Calculated properties

Si2CN4 (space group Aea2, no. 41), Ta_{C} | r²SCAN with HSE06 band edges (remark: spin-orbit coupling matters here, and is left out; less sure for a partly filled d or f shell; a charge may not be stable; the host's gap may be too narrow; this method missed its lab check) | (+/0) level relative to the valence band maximum: 3.17 eV | donor ionization energy (+/0): 2.61 eV | acceptor ionization energy (0/−): 3.26 eV | (0/−) level's depth below the conduction band minimum: 2.52 eV
reaction Ti(CH3CH(CH3)O)4* → Ti(CH3CH(CH3)O)3* + CH3CH(CH3)O* on Si/Ti-terminated C54-TiSi2(131) (axes a < b < c) | harmonic transition-state theory on rev-vdW-DF2 (remark: this method missed its lab check on barriers; the barrier may be too low, as DFT didn't follow the whole path) | 200 °C forward rate constant, log10(k/s⁻¹): 11.1 | 300 °C forward rate constant, log10(k/s⁻¹): 11.4 | 400 °C forward rate constant, log10(k/s⁻¹): 11.6 | log10(k_rev/s⁻¹) at 300 °C, per site at unit coverages: -2.2 | log10 of the reactive sticking probability at 300 °C: 0.0
H3O⁺-assisted cleavage of the Ga–O bond by HF in water for the Ga(OH)F(H2O)-OGa(OH)2(H2O) cluster model of Ga2O3, extra explicit H2O: 3, etchant: 1 mol/L, preassociated, pathway: metal binds incoming ligand first | PBE0-D3(BJ)/SMD//B3LYP-D4 (remark: this method missed its lab check; includes the metal's uptake of water; the metal may hold too few waters; forms with a further bridge, which can be much lower, were left out) | Gibbs energy ΔG of the post-reactive complex relative to the reactants at infinite separation (25 °C): -48.6 kJ mol⁻¹
gas-phase dissociation P(NH2)(OtBu)2⁺ → P(OtBu)2 + NH2⁺ | ωB97M-V//ωB97X-D3(BJ) (remark: not checked against measurements) | dissociation energy (T = 0 K): 7.40 eV
amorphous In-Ga-Zn oxide (In:Ga:Zn = 10:1:1), O atom (bonded to 2 In and 1 Zn; 3.67 Å from the defect) at interstitial H (charge -1; as a hydroxyl; nearest metals In at 2.6 Å, In at 2.6 Å, In at 2.8 Å, In at 2.9 Å and Zn at 2.9 Å) | DFT-r2SCAN (remark: such values missed their lab check; a learned potential made the glass; metals trap two of the electrons, and in HSE06 such forms are almost never as stable as charge +1; includes a lasting rearrangement of the glass) | ¹⁷O C_Q: 3.13 MHz | asymmetry parameter of the nuclear quadrupole interaction: 0.77
bare (111)-oriented aluminum surface, ordered monolayer of the thiol C12H23F3S (R-SH → RS* + ½ H2, R = 12,12,12-trifluorododecyl), 4.15 molecules/nm², 2 per cell | rev-vdW-DF2 (remark: this kind of calculation missed its lab check; such changes were mostly too negative; a thicker slab binds a little more weakly) | work function shift ΔΦ on coating: 0.89 eV
reaction SiH3CH3* → SiH2CH3* + H* on Si-terminated PtSi(011) (axes b < a < c) precovered with 6.3 Cl per nm², cell cross-section 1.58 nm^2 | optB88-vdW//rev-vdW-DF2 (remark: the same calculation in rev-vdW-DF2 missed its lab check on clean surfaces' barriers; the surface itself rearranges; it binds differently on the clean surface) | transition-state destabilisation relative to the clean surface, both energies referenced to the gas (positive = less stable): 0.26 eV
SiC (space group F-43m), Be on Si's site at the C core of the 90° Shockley partial, Burgers vector 1/6⟨112⟩, line along ⟨110⟩, glide plane (111), core structure: glide set, with the double-period reconstruction, one defect per 12.3 Å of line | DFT-r2SCAN (remark: this method missed its lab check in Si) | Eb to the dislocation (Eb > 0 attractive), EF − E_VBM = 0.52 eV: 1.41 eV | Eb to the dislocation (Eb > 0 attractive), EF − E_VBM = 1.72 eV: 0.37 eV
reaction Al(EtCp)I2* → AlI2* + (EtCp)* on Al/Co-terminated CoAl(110) | harmonic transition-state theory on RPBE//rev-vdW-DF2 (remark: a bond is so stretched that an adsorbate may be little more than its pieces; an adsorbate's ring lies on the surface, and has nearly left its metal; the program warned about an electronic state; the barrier may be far too high, as the path may not begin at the reactant's lowest pose) | 200 °C forward rate constant, log10(k/s⁻¹): -1.0 | 300 °C forward rate constant, log10(k/s⁻¹): 1.6 | 400 °C forward rate constant, log10(k/s⁻¹): 3.4
fluorinated monoclinic ZrO2(001) with 7.5 bridging F per nm², recoil ejection of Zr from the surface, kick along the outward normal to the Zr atom, which has 4 Zr-O and 2 Zr-F bonds to the surface and lies 1.14 Å below the highest atom, 1.07 nm² cell at 0 K, one trajectory after a recoil of 13.94 eV, the departing fragment being the kicked atoms with any ligands that hung on them, less any that have broken away | r²SCAN molecular dynamics | surface-normal kinetic energy of the escaping fragment at 141.26 fs: 0.32 eV | surface-normal kinetic energy of the escaping fragment at 186.18 fs: 1.11 eV | surface-normal kinetic energy of the escaping fragment at 235.54 fs: 0.61 eV
gaseous MnCl, name: manganese monochloride | binary-encounter-Bethe (BEB) theory on G0W0 levels//ωB97X-D3(BJ) (remark: not checked against measurements) | maximum of the total ionization cross section σ_ion(E) for electron collisions: 7.56 Å² | position of the maximum in the electron ionisation cross-section: 68 eV
wurtzite AlN, Re_{Al}, charge -1, spin 5/2, about C3v symmetry, nucleus: Al with 4 N at 1.89 Å, 5.14 Å from the atom with the most spin | DD-PBE0 on HSE06 geometries | ²⁷Al CQ: 0.70 MHz | ∫(ρ↑ − ρ↓) dV over the atom's Voronoi cell: 0.004 electrons
dissociation of adsorbed N2O into adsorbed NO and N on O-precovered Rh(111) (9.9 O atoms per nm²), cell cross-section 1.01 nm^2 | harmonic transition-state theory on RPBE//rev-vdW-DF2 (remark: the barrier may be far too high, as the path may not begin at the reactant's lowest pose; the layer rearranges into a higher form than its reference, and a lower one may exist; the search may have missed a lower arrangement of the layer; the saddle is mainly another motion than the bond's breaking; the reactant is unbound in this method, so this means little) | 200 °C forward rate constant, log10(k/s⁻¹): -8.2 | 300 °C forward rate constant, log10(k/s⁻¹): -4.9 | 400 °C forward rate constant, log10(k/s⁻¹): -2.5
GaP (space group F-43m, no. 216), hydrogen interstitial at the P-core Lomer edge dislocation, Burgers vector 1/2⟨110⟩, line along ⟨110⟩, glide plane (001), core structure: 5/7 ring, one defect per 15.4 Å of line | HSE06 on r²SCAN geometries (remark: the same calculation in r2SCAN missed its lab check in Si; may be much too strong, as the cell's other dislocations add to the shear; includes the potential of a charged line, which depends on the cell; the crystal between the cell's cores is strongly sheared) | defect–dislocation interaction energy at EF = Eg/2 above the VBM, attraction counted as positive, charge -1 at the core and +1 in bulk: 1.11 eV | binding energy to the dislocation in charge state +1 (positive = attractive): 0.50 eV | binding energy to the dislocation in charge state -1 (positive = attractive): 1.48 eV
TiO2 (space group P4_2/mnm, no. 136), rutile-type lattice, shear plane (001), shear direction [010], with relaxation of all other stresses | DFT-r2SCAN | lowest vibrational frequency of a small supercell strained 1.4% in shear (rigid translations removed, imaginary shown as negative): 1.49 THz
the reaction Ni(Me-amd)2(g) + Si2H6(g) → NiSi2(s) + 2 CH3NC(CH3)NCH2(g) + 4 H2(g), Me-amd: N,N'-dimethylacetamidinate | optB88-vdW//rev-vdW-DF2 (remark: this method missed its lab check, putting depositions too far uphill) | reaction energy (electronic): 0.60 eV | reaction free energy ΔG(T = 200 °C, pi = 1 bar for each gas): -2.12 eV | reaction free energy ΔG(T = 300 °C, pi = 1 bar for each gas): -2.59 eV | reaction free energy ΔG(T = 400 °C, pi = 1 bar for each gas): -3.07 eV
Ti in place of Mo at the MoSi2(110) (tetragonal) / TaN(0001) (WC-type, Ta-terminated) coincidence interface, area per solute 0.71 nm², supercell with 4:9 surface cells, rotation angle 0.1°, in-plane strains in TaN of 2.8% and 2.5% | DFT-r2SCAN (remark: not checked against measurements; an idealized interface, with no sites tried inside the TaN) | energy change on moving the solute from a substitutional site in bulk MoSi2 to the most stable segregation site: -0.48 eV
bilayer of PtSSe (S-Pt-Se from the bottom) midway between AbC AbC and AbC BcA stacking, stacking sequence read from the bottom up, capital letters denote anions | optB86b-vdW (remark: not checked against measurements; sensitive to the choice of valence shells) | total energy relative to the AbC AbC-stacked bilayer: 55.29 meV per unit cell | interlayer spacing d (between the facing atomic planes): 3.003 angstrom
reaction Ru(Me-amd)2(CO)2* → Ru(Me-amd)(CO)2* + Me-amd* on Ru(0001) precovered with 5.7 NH per nm², 1.59 nm² cell, Me-amd: N,N'-dimethylacetamidinate | RPBE//rev-vdW-DF2 (remark: the clean surface was searched harder than the layer; it binds differently on the clean surface) | transition-state destabilisation relative to the clean surface, both energies referenced to the gas (positive = less stable): 2.33 eV
*SiCl2 → *SiCl + *Cl on the Co/Si-terminated CoSi2(110) facet | harmonic transition-state theory on RPBE//rev-vdW-DF2 | 200 °C forward rate constant, log10(k/s⁻¹): 9.2 | 300 °C forward rate constant, log10(k/s⁻¹): 9.8 | 400 °C forward rate constant, log10(k/s⁻¹): 10.3 | log10(k_rev/s⁻¹) at 300 °C, per site at unit coverages: 5.8 | log10 of the reactive sticking probability at 300 °C: 0.0
wurtzite InN (space group P6_3mc, no. 186), As_{N}, neutral, defect concentration 1 × 10²⁰ cm⁻³ | HSE06 (partly with r²SCAN force constants) + T-matrix and Boltzmann transport (remark: the same calculation in r2SCAN missed its lab check) | average inverse relaxation time for phonon-defect scattering at 0.5 THz: 0.019 ns⁻¹ | average inverse relaxation time for phonon-defect scattering at 1 THz: 0.53 ns⁻¹ | average inverse relaxation time for phonon-defect scattering at 1.5 THz: 7.9 ns⁻¹ | average inverse relaxation time for phonon-defect scattering at 2 THz: 130 ns⁻¹ | average inverse relaxation time for phonon-defect scattering at 3 THz: 55 ns⁻¹ | average inverse relaxation time for phonon-defect scattering at 4 THz: 49 ns⁻¹
zinc-doped ZrO2, antipolar orthorhombic phase (Pbca), 3.12% of cation sites doped, 1.56% of oxygen sites vacant as compensation, coherent with the (111) plane of the polar phase at -2% biaxial strain, in its own most stable orientation, one SQS supercell (Zr31ZnO63) | DFT-PBEsol (remark: not checked against measurements) | shortest axis of the pseudocubic unit cell: 4.996 angstrom | pseudocubic lattice parameter bpc, with apc ≤ bpc ≤ cpc: 5.051 angstrom | largest pseudocubic lattice parameter: 5.209 angstrom
β-Ga2O3 (space group C2/m, no. 12), Pb_{Ga}, Ga site with 6 O ligands, mean bond length 2.00 Å, net spin moment 1 μB when the charge is 0 and 0 μB when it is -1 | DFT-HSE06 (remark: one charge is never the lowest (negative U); the host also self-traps holes; such barriers missed their lab check, and real ones can be far lower) | classical hole capture barrier at charge -1 from the configuration coordinate diagram: 1.47 eV | hole capture barrier from Marcus theory (initial charge state -1): 1.26 eV
a-Al2O3 with OH coverage of 7.2 nm⁻², Hf atom (in a molecule with no bond to the surface; bonded to 12 C) of intact adsorbed HfCp2Me2, surface coverage 0.90 nm⁻² | PBEsol ΔSCF on r²SCAN+rVV10 geometries (remark: not checked against measurements; one small patch, and a learned potential made the glass; the surface is metastable, as it has a lower form; less sure for a transition metal in a compound) | core-level Hf 4f7/2 binding-energy shift (relative to Hf bonded to 12 C in gaseous HfCp2Me2): -0.70 eV
amorphous In-Ga mixed oxide with a molar In-to-Ga ratio of 1:2, Ga atom (bonded to 4 O; to 5 O without the defect; 2.92 Å from the defect) at an O vacancy (charge 0; the missing O was bonded to 3 Ga; nearest metals Ga at 1.5 Å, In at 2.2 Å, Ga at 2.8 Å, Ga at 2.9 Å and Ga at 3.4 Å) | DFT-r2SCAN (remark: such values missed their lab check; a learned potential made the glass) | ⁷¹Ga quadrupole coupling C_Q (eQV_zz/h): -26.1 MHz | asymmetry parameter of the nuclear quadrupole interaction: 0.89
SiH3Cl(ad) → SiH2Cl(ad) + H(ad) on RuSi(110) (CsCl prototype, Ru/Si-terminated) with TMM precoverage 2.1 nm⁻², 0.97 nm² cell, tmm: trimethylenemethane | r²SCAN+rVV10//rev-vdW-DF2 (remark: the same calculation in rev-vdW-DF2 missed its lab check on clean surfaces' barriers) | ETS − E(separately adsorbed products): 0.58 eV | Ea,app (from the gas-phase reactant): -1.55 eV
amorphous In-Zn mixed oxide with a molar In-to-Zn ratio of 1:5, O atom (bonded to 2 In and 2 Zn; 2.98 Å from the defect) at interstitial H (charge +1; as a hydroxyl; nearest metals Zn at 2.4 Å, Zn at 2.4 Å, Zn at 2.5 Å, Zn at 2.6 Å and Zn at 2.7 Å) | DFT-r2SCAN (remark: such values missed their lab check; a learned potential made the glass; includes a lasting rearrangement of the glass) | ¹⁷O C_Q: -2.24 MHz | asymmetry parameter of the nuclear quadrupole interaction: 0.70
rutile SnO2 (space group P42/mnm), S on O's site, net spin 1 μB at charge +5 and 0 μB at charge +4 | DFT-HSE06 (remark: one charge is never the lowest (negative U); the same atoms are lower as another defect; it has rearranged away from the named sites; an unsure charge correction; from an extrapolated curve; such barriers missed their lab check, and real ones can be far lower) | classical electron-capture energy barrier from the crossing of the configuration-coordinate curves, initial charge +5: 0.10 eV
InGaZnO4 (amorphous, quench rate = 270 K/ps), O atom (bonded to 1 Ga and 2 Zn; 3.74 Å from the defect) at interstitial H (charge -1; as a hydroxyl; nearest metals Zn at 2.3 Å, Zn at 2.4 Å, In at 3.0 Å, Ga at 3.0 Å and In at 3.0 Å) | DFT-r2SCAN (remark: not checked against measurements; a learned potential made the glass; metals trap two of the electrons, and in HSE06 such forms are almost never as stable as charge +1; without the cell's charged background, about 0.2 eV higher per unit of positive charge; with the core hole its sign may differ) | O 1s binding energy shift without final-state effects, relative to the O average in the defect-free film: -0.35 eV | change in the atom's initial-state O 1s binding energy on introducing the defect: 0.17 eV
HfZrO4 (space group P21), interstitial Ag, an ordered alloy | DFT-HSE06 (remark: a further charge may be stable; a lower state may be missing; the carriers may be the host's own; this method missed its lab check) | q_max (stable charge states): 3 e
product complex for the gas-phase ligand-exchange reaction CoCl2 + Zn(C2H5)2 → Co(C2H5)Cl + Zn(C2H5)Cl, S = 3/2 | ωB97X-D3(BJ) | Zn-Cl bond distance (bond that forms during the reaction): 2.31 angstrom | MBO of the Zn–Cl bond that forms in the reaction: 0.55
tetragonal SrTiO3(001) in a reconstructed, hydroxylated SrO-terminated form with OH shared between two Sr and lattice OH, after Br substitution of 0.8 OH nm⁻², 1.21 nm^2 surface supercell | HSE06//r²SCAN+rVV10 | VBM of the upper half of the slab vs. vacuum: -6.50 eV | lowest unoccupied state in the upper half of the slab, referenced to the vacuum level: -2.81 eV